DFT results

r2SCAN+rVV10 run on Ba4TiSb4 (P-43n) finished: B0 = 34 GPa